First-principles data

WC run on WC-type TaN (11-20), 7.3 Å thick film finished: electron work function = 4.45 eV; vs expt.: TaN (phase not stated): work function = 4.3 eV (film, approximate, gate metal)